First-principles data

* LaSc2In3 in P4/mmm: DFT-r2SCAN La-5d N(EF) per eV per La atom 0.83, La-4f N(EF) per eV per La atom 0.14, Sc-3d N(EF) per eV per Sc atom 0.81, In-5s N(EF) per eV per In atom 0.044, In-5p N(EF) per eV per In atom 0.23
* InAg2TlSe4 in I-4, no. 82: r2SCAN+rVV10 L* 56, a* value 4, CIE b* -4, C*ab 6
* Al7Fe5Zr in Imm2, no. 44: DFT-r2SCAN main component Vzz of the EFG tensor at Zr 2.12 ×10²¹ V/m², quadrupole asymmetry parameter for zirconium 0.29, absolute value of the nuclear quadrupole coupling constant of zirconium 9.00 MHz, highest Zr NQR frequency 2.66 MHz
* MnLuKS3 in Cmcm, no. 63: DFT-r2SCAN hole effective mass along the b axis 1.9 m0, hole effective mass along [001] 4.2 m0, hole effective mass along a 7.4 m0
* Ni2MgLaGe2 in P-3m1, no. 164: DFT-r2SCAN plasma frequency ωp 4.40 eV, RMS Fermi velocity 4.53 ×10⁵ m/s, λ × ρ0 12.4 ×10⁻¹⁶ Ω m², minimum plasma energy ħω_p 3.57 eV, maximum Drude plasma frequency 4.76 eV, resistivity scaling figure of merit ρλ for the best axis 10.5 ×10⁻¹⁶ Ω m²
* La3O3Se in R-3: DFT-r2SCAN V/N 21.9 A^3/atom
* CaHf4P6O24 in R-3, no. 148: r2SCAN shifted to the HSE06 gap lowest photon energy with direct absorption coefficient α_dir ≥ 1 μm⁻¹ 6.97 eV, computed onset energy in excess of the band gap Eg 0.11 eV, lowest photon energy with direct absorption coefficient α_dir ≥ 10 μm⁻¹ 7.44 eV, 589 nm absorption coefficient due to k-conserving transitions 0.00 per μm, ideal solar cell efficiency for a 0.5 μm thick absorber with direct absorption only 0.0 %
* MnBi2Ba3O9 in P-3m1, no. 164: r2SCAN+U shear modulus 73.8 GPa, modulus of elasticity 186 GPa, Poisson's ratio 0.26, crystallographic density Dx 7.67 g/cm3, bulk modulus of elasticity 129 GPa, universal anisotropy factor AU 0.00
* SrRh3B2 in P6/mmm: DFT-r2SCAN hyperbolic window width 0.00 eV, mean imaginary part of the interband dielectric function from 800 to 2500 nm 23
* Ti19O30 in P1: r2SCAN+U electron density-of-states effective mass 12 m0, CB effective density of states at 300 K 1.1e+21 per cm³, splitting between the lowest CB and the next like-spin CB 0.00 eV, effective hole mass 18 m0, density-of-states mass md* for holes 7.3 m0, effective DOS Nv (T = 300 K) 5e+20 per cm³
* K2PdN4O12 in P21/c, no. 14: r2SCAN with spin–orbit coupling spin-splitting energy ΔE (VB) 0.00 meV, valence-band spin-splitting strength αv 0.00 eV Å, CB spin splitting 0.00 meV, spin-splitting coefficient αCB 0.00 eV Å
* MnCsSe2 in Immm, no. 71: r2SCAN+rVV10 CBM effective mass 2.60 m0